DFT results

According to r²SCAN, Ni at a Σ = 13 (431)[1̄11] symmetric tilt GB in body-centred cubic Mo (substituting for Mo 1.7 Å from the boundary plane, one solute atom per 1.01 nm²) (remark: this method missed its lab check) has a segregation energy from a substitutional site in bulk Mo (negative if bound) of -0.58 eV.